Computed values

| compound | system | theory | remark | E_removal (neutral HfCl to infinite separation, unrelaxed) [eV] |
|---|---|---|---|---|
| amorphous HfO2 with 6.7 OH per nm², then with OH replaced by Cl at 6.7 per nm² | recoil ejection of HfCl from the surface, outward normal kick, whole HfCl moiety, anchored by 2 Hf-O and 3 Hf-Cl bonds, Hf 2.37 Å below the highest atom, 1.19 nm² cell, 0 K | HSE06 on r2SCAN geometries | not checked against measurements; a learned potential made the glass | 17.73 |